Computed values

Calculations on a neutral vacancy on the aluminum sublattice (site 2 of 3) in Al6GaYN8 (P-42m) (32-atom supercell, referenced to the pure elements) with MACE-MPA-0 (machine-learned potential) yield a formation energy of 7.19 eV.